Computed values

At the HSE level, triclinic ReH6Cl12 in P-1 shows a maximum absolute site-projected moment within Re spheres of 0.60 μB.